r2SCAN+rVV10//rev-vdW-DF2 run on reaction 7 Al(CH3)3(g) + TiF4(g) → Al3Ti(s) + 4 AlF(g) + 21 CH3(g) (remark: this method missed its lab check, putting depositions too far uphill) finished: ΔE_elec of reaction = 40.00 eV, reaction free energy at 200 °C with each gas at 1 bar = 27.22 eV, reaction free energy at 300 °C with each gas at 1 bar = 24.96 eV, reaction free energy at 400 °C with each gas at 1 bar = 22.72 eV
r2SCAN+rVV10//rev-vdW-DF2 run on reaction Ru(cod)(CO)3(g) + 8 O2(g) → Ru(s) + 8 CO2(g) + 3 CO(g) + 6 H2(g), cod: 1,5-cyclooctadiene (remark: this method missed its lab check, putting depositions too far uphill) finished: ΔE_elec of reaction = -27.59 eV, reaction free energy at 200 °C with each gas at 1 bar = -33.57 eV, reaction free energy at 300 °C with each gas at 1 bar = -34.59 eV, reaction free energy at 400 °C with each gas at 1 bar = -35.62 eV
optB88-vdW//rev-vdW-DF2 run on reaction Rh(C2H4)2(acac)(g) + 19/4 O2(g) → Rh(s) + 2 C2H4(g) + 3 CO2(g) + 2 CO(g) + 7/2 H2O(g), acac: acetylacetonate (remark: this method missed its lab check, putting depositions too far uphill) finished: ΔE_elec of reaction = -16.99 eV, reaction free energy at 200 °C with each gas at 1 bar = -20.53 eV, reaction free energy at 300 °C with each gas at 1 bar = -21.23 eV, reaction free energy at 400 °C with each gas at 1 bar = -21.92 eV
r2SCAN+rVV10//rev-vdW-DF2 run on the reaction 1/2 NiSi(s) + SiH2Cl2(g) → 1/2 NiSi2(s) + 1/2 SiCl4(g) + H2(g) (remark: not checked against measurements) finished: ΔE_elec of reaction = -0.14 eV, reaction free energy at 200 °C with each gas at 1 bar = -0.33 eV, reaction free energy at 300 °C with each gas at 1 bar = -0.36 eV, reaction free energy at 400 °C with each gas at 1 bar = -0.39 eV
optB88-vdW//rev-vdW-DF2 run on the reaction 2 Ni(iPr-dad)2(g) + SiCl4(g) → Ni2Si(s) + 4 CH3CN(g) + 10 C2H4(g) + 4 HCN(g) + 2 H2(g) + 4 HCl(g), iPr-dad: 1,4-diisopropyl-1,4-diazabutadiene (remark: this method missed its lab check, putting depositions too far uphill) finished: ΔE_elec of reaction = 19.59 eV, reaction free energy at 200 °C with each gas at 1 bar = 0.93 eV, reaction free energy at 300 °C with each gas at 1 bar = -2.47 eV, reaction free energy at 400 °C with each gas at 1 bar = -5.85 eV
r2SCAN+rVV10//rev-vdW-DF2 run on reaction Mo((CH3)3CN)2(N(CH3)2)2(g) + 2 SiHCl3(g) + 3 H2(g) → MoSi2(s) + 2 CH3C(CH2)CH3(g) + 2 CH3NCH2(g) + 6 HCl(g) + 2 NH3(g) (remark: this method missed its lab check, putting depositions too far uphill) finished: ΔE_elec of reaction = 5.62 eV, reaction free energy at 200 °C with each gas at 1 bar = 1.04 eV, reaction free energy at 300 °C with each gas at 1 bar = 0.12 eV, reaction free energy at 400 °C with each gas at 1 bar = -0.79 eV
rev-vdW-DF2 run on reaction 3 RuSi(s) + Ru(acac)2(CO)2(g) → 3 SiO2(s) + 4 Ru(s) + 17/2 C(s) + 7/2 CH4(g), acac: acetylacetonate (remark: this method missed its lab check, putting depositions too far uphill) finished: ΔE_elec of reaction = -14.03 eV, reaction free energy at 200 °C with each gas at 1 bar = -14.71 eV, reaction free energy at 300 °C with each gas at 1 bar = -14.82 eV, reaction free energy at 400 °C with each gas at 1 bar = -14.90 eV
RPBE//rev-vdW-DF2 run on the reaction MoO2F2(g) + 3/2 N2H4(g) → Mo(s) + 3/2 N2(g) + 2 H2O(g) + 2 HF(g) (remark: this method missed its lab check, putting depositions too far uphill) finished: ΔE_elec of reaction = 0.11 eV, reaction free energy at 200 °C with each gas at 1 bar = -2.05 eV, reaction free energy at 300 °C with each gas at 1 bar = -2.46 eV, reaction free energy at 400 °C with each gas at 1 bar = -2.87 eV
r2SCAN+rVV10//rev-vdW-DF2 run on reaction Ir(EtCp)(cod)(g) + 9/2 CH3CH(CH3)OH(g) → Ir(s) + 9/2 CH3C(CH3)O(g) + 15/2 C2H4(g), cod: 1,5-cyclooctadiene (remark: this method missed its lab check, putting depositions too far uphill) finished: ΔE_elec of reaction = 6.20 eV, reaction free energy at 200 °C with each gas at 1 bar = -0.39 eV, reaction free energy at 300 °C with each gas at 1 bar = -1.60 eV, reaction free energy at 400 °C with each gas at 1 bar = -2.80 eV
optB88-vdW//rev-vdW-DF2 run on reaction 31 Ni(tmeda)Cl2(g) + 12 SiCl4(g) + 55 H2(g) → Ni31Si12(s) + 31 tmeda(g) + 110 HCl(g), tmeda: tetramethylethylenediamine (remark: this method missed its lab check, putting depositions too far uphill) finished: ΔE_elec of reaction = 44.60 eV, reaction free energy at 200 °C with each gas at 1 bar = 3.97 eV, reaction free energy at 300 °C with each gas at 1 bar = -3.87 eV, reaction free energy at 400 °C with each gas at 1 bar = -11.64 eV
optB88-vdW//rev-vdW-DF2 run on reaction 14/3 RhAl(s) + [RhCl(PF3)2]2(g) → 4 AlF3(s) + 28/9 Rh2P(s) + 4/9 RhP2(s) + 1/3 [AlCl3]2(g) (remark: this method missed its lab check, putting depositions too far uphill) finished: ΔE_elec of reaction = -20.74 eV, reaction free energy at 200 °C with each gas at 1 bar = -19.33 eV, reaction free energy at 300 °C with each gas at 1 bar = -19.03 eV, reaction free energy at 400 °C with each gas at 1 bar = -18.74 eV
optB88-vdW//rev-vdW-DF2 run on the reaction Ta((CH3)3CN)(N(CH3)2)3(g) → Ta(s) + CH3C(CH2)CH3(g) + 3 CH3NCH2(g) + 2 H2(g) + 1/2 N2(g) (remark: this method missed its lab check, putting depositions too far uphill) finished: ΔE_elec of reaction = 5.82 eV, reaction free energy at 200 °C with each gas at 1 bar = 1.16 eV, reaction free energy at 300 °C with each gas at 1 bar = 0.34 eV, reaction free energy at 400 °C with each gas at 1 bar = -0.48 eV
optB88-vdW//rev-vdW-DF2 run on reaction Cu(dmap)2(g) → Cu(s) + 3 C(s) + CO2(g) + N2(g) + 6 CH4(g), dmap: 1-dimethylamino-2-propoxide (remark: this method missed its lab check, putting depositions too far uphill) finished: ΔE_elec of reaction = -3.98 eV, reaction free energy at 200 °C with each gas at 1 bar = -9.49 eV, reaction free energy at 300 °C with each gas at 1 bar = -10.50 eV, reaction free energy at 400 °C with each gas at 1 bar = -11.51 eV
optB88-vdW//rev-vdW-DF2 run on reaction CH3OH(g) → 1/4 CO2(g) + 3/4 CH4(g) + 1/2 H2O(g) (remark: not checked against measurements) finished: ΔE_elec of reaction = -0.68 eV, reaction free energy at 200 °C with each gas at 1 bar = -0.99 eV, reaction free energy at 300 °C with each gas at 1 bar = -1.04 eV, reaction free energy at 400 °C with each gas at 1 bar = -1.10 eV
RPBE//rev-vdW-DF2 run on the reaction Ni(CH2CHCH2)Cp(g) + 1/3 Si3H8(g) → NiSi(s) + 8/5 CpH(g) + 23/15 H2(g) (remark: this method missed its lab check, putting depositions too far uphill) finished: ΔE_elec of reaction = -1.23 eV, reaction free energy at 200 °C with each gas at 1 bar = -2.29 eV, reaction free energy at 300 °C with each gas at 1 bar = -2.49 eV, reaction free energy at 400 °C with each gas at 1 bar = -2.68 eV
r2SCAN+rVV10//rev-vdW-DF2 run on the reaction Sc(N(CH3)2)3(g) + 3/2 [AlCl3]2(g) + 3 H2(g) → Al3Sc(s) + 3 HCN(g) + 3 CH4(g) + 9 HCl(g) (remark: this method missed its lab check, putting depositions too far uphill) finished: ΔE_elec of reaction = 14.79 eV, reaction free energy at 200 °C with each gas at 1 bar = 7.63 eV, reaction free energy at 300 °C with each gas at 1 bar = 6.30 eV, reaction free energy at 400 °C with each gas at 1 bar = 4.97 eV
RPBE//rev-vdW-DF2 run on reaction 2 Ru(C6H6)(chd)(g) + 3 SiH4(g) → Ru2Si3(s) + 4 C6H6(g) + 8 H2(g), chd: 1,3-cyclohexadiene (remark: this method missed its lab check, putting depositions too far uphill) finished: ΔE_elec of reaction = -5.65 eV, reaction free energy at 200 °C with each gas at 1 bar = -10.24 eV, reaction free energy at 300 °C with each gas at 1 bar = -11.06 eV, reaction free energy at 400 °C with each gas at 1 bar = -11.90 eV
rev-vdW-DF2 run on reaction Ta(N(CH3)2)5(g) + 49/2 SiH2Cl2(g) → TaSi2(s) + 4 SiHCl3(g) + 37/2 SiCl2(g) + 10 H2(g) + 10 CH4(g) + 5 NH3(g) (remark: this method missed its lab check, putting depositions too far uphill) finished: ΔE_elec of reaction = 15.31 eV, reaction free energy at 200 °C with each gas at 1 bar = 0.29 eV, reaction free energy at 300 °C with each gas at 1 bar = -2.79 eV, reaction free energy at 400 °C with each gas at 1 bar = -5.86 eV
RPBE//rev-vdW-DF2 run on reaction 4 CoSi(s) + Co(CH2CHCH2)(CO)3(g) → 5/2 Co2Si(s) + 3/2 SiO2(s) + 19/4 C(s) + 5/4 CH4(g) (remark: this method missed its lab check, putting depositions too far uphill) finished: ΔE_elec of reaction = -6.76 eV, reaction free energy at 200 °C with each gas at 1 bar = -6.10 eV, reaction free energy at 300 °C with each gas at 1 bar = -5.97 eV, reaction free energy at 400 °C with each gas at 1 bar = -5.83 eV
rev-vdW-DF2 run on reaction IrCp(CO)2(g) + 4 AlH(CH3)2(g) → IrAl(s) + AlCp(g) + 2 Al(CH3)3(g) + 2 CO(g) + H2(g) + 2 CH4(g) (remark: this method missed its lab check, putting depositions too far uphill) finished: ΔE_elec of reaction = -3.10 eV, reaction free energy at 200 °C with each gas at 1 bar = -4.31 eV, reaction free energy at 300 °C with each gas at 1 bar = -4.58 eV, reaction free energy at 400 °C with each gas at 1 bar = -4.85 eV
RPBE//rev-vdW-DF2 run on the reaction Ru(CO)5(g) + 6 Al(CH3)3(g) → RuAl6(s) + 5 CO(g) + 18 CH3(g) (remark: this method missed its lab check, putting depositions too far uphill) finished: ΔE_elec of reaction = 31.02 eV, reaction free energy at 200 °C with each gas at 1 bar = 19.18 eV, reaction free energy at 300 °C with each gas at 1 bar = 17.08 eV, reaction free energy at 400 °C with each gas at 1 bar = 15.00 eV
r2SCAN+rVV10//rev-vdW-DF2 run on reaction WOCl4(g) + 2 SiCl4(g) + 7 H2(g) → WSi2(s) + 12 HCl(g) + H2O(g) (remark: this method missed its lab check, putting depositions too far uphill) finished: ΔE_elec of reaction = 6.50 eV, reaction free energy at 200 °C with each gas at 1 bar = 4.31 eV, reaction free energy at 300 °C with each gas at 1 bar = 3.82 eV, reaction free energy at 400 °C with each gas at 1 bar = 3.33 eV
r2SCAN+rVV10//rev-vdW-DF2 run on reaction 3/2 Rh(s) + O3(g) → 3/2 RhO2(s) (remark: not checked against measurements) finished: ΔE_elec of reaction = -6.35 eV, reaction free energy at 200 °C with each gas at 1 bar = -5.22 eV, reaction free energy at 300 °C with each gas at 1 bar = -5.01 eV, reaction free energy at 400 °C with each gas at 1 bar = -4.79 eV
RPBE//rev-vdW-DF2 run on reaction 4/3 RuAl(s) + RuCl4(g) → 4/3 AlCl3(s) + 7/3 Ru(s) (remark: this method missed its lab check, putting depositions too far uphill) finished: ΔE_elec of reaction = -4.02 eV, reaction free energy at 200 °C with each gas at 1 bar = -2.85 eV, reaction free energy at 300 °C with each gas at 1 bar = -2.62 eV, reaction free energy at 400 °C with each gas at 1 bar = -2.40 eV